First-principles data

Compound  Case  Functional  Remark  ΔH_298 with respect to the isolated reactants [kJ mol⁻¹]
the reactant complex of the gas-phase addition MoO2(acac)2 + CH3OH → MoO(CH3O)(acac)2(OH)  singlet; acac: acetylacetonate  PW6B95-D3(BJ)//ωB97X-D3(BJ)  not checked against measurements  -31.7
the product complex of the gas-phase ligand exchange Co(CH2CHCH2)(CO)3 + Al(C2H5)3 → Co(C2H5)(CO)3 + Al(CH2CHCH2)(C2H5)2  singlet  r2SCAN-D4//ωB97X-D3(BJ)  not checked against measurements  19.2
post-reaction complex for the gas-phase silyl transfer MoOCl₃ + SiH₂Cl₂ → MoO(SiHCl₂)Cl₂ + HCl  S = 1/2  PBE0-D3(BJ)//ωB97X-D3(BJ)  not checked against measurements  32.8
intermediate in the gas-phase formation of RuH₂(CO)₃ and AlH₂Cl from RuHCl(CO)₃ and AlH₃ via ligand exchange  S = 0, new bonds formed and old bonds not yet broken  PBE0-D3(BJ)//ωB97X-D3(BJ)  not checked against measurements  -225.5